Calculated properties

compound, space group, functional, remark, enthalpy of mixing ΔH_mix from the P4/mmm end members HfNiAl5 and ScNiAl5 [meV/atom]
Al10HfNi2Sc, I4/mmm, GGA-PBEsol, doubtful, -0.278